r2SCAN run on Si (silicon), Te_{Si}–O_{i} center, q = 0 (remark: such values missed their lab check; one k-point can split like atoms by about 0.3 eV; the frozen core may make Si's shifts 10 to 20% too large) finished: Si 2p BE shift vs. defect-free bulk in the initial-state approximation (single atom 3.8 Å from the defect centre, higher-valued of 2 environments at this distance) = 0.36 eV, average change in silicon 2p binding energy from its perfect-crystal value for 2 atoms 4.1 Å from the defect center (initial-state approximation) = 0.18 eV, average change in silicon 2p binding energy from its perfect-crystal value for 2 atoms 4.7 Å from the defect center (initial-state approximation) = 0.13 eV, initial-state chemical shift of the silicon 2p binding energy for one atom 4.8 Å from the centre of the defect, referenced to the perfect lattice = -0.07 eV, initial-state chemical shift of the silicon 2p binding energy for one atom 5.1 Å from the centre of the defect, referenced to the perfect lattice = 0.17 eV, initial-state chemical shift of the silicon 2p binding energy for one atom 5.2 Å from the centre of the defect, referenced to the perfect lattice = 0.07 eV